Calculated properties

According to r2SCAN, orthorhombic Ni2InSn2 (Pmmn) has an interband imaginary permittivity ε″ at 3 eV of 11 and an interband imaginary permittivity ε″ at 5 eV of 8.9.

According to r2SCAN, hexagonal CaNi3Ga2 (P6/mmm) has a mean net atomic charge of Ca from Bader analysis of 1.38 e, a mean net atomic charge of Ni from Bader analysis of -0.46 e and a mean net atomic charge of Ga from Bader analysis of 0.00 e.

According to r²SCAN+rVV10, Ag2HgSnSe4 (Pmn21) has a reflectance at a wavelength of 450 nm of 32 %, a reflectance at a wavelength of 550 nm of 29 %, a reflectance at a wavelength of 633 nm of 28 % and a reflectance at a wavelength of 650 nm of 28 %.

According to r2SCAN, TmNi2Al3 (P6/mmm) has an interband imaginary permittivity ε″ at 3 eV of 12 and an interband imaginary permittivity ε″ at 5 eV of 8.4.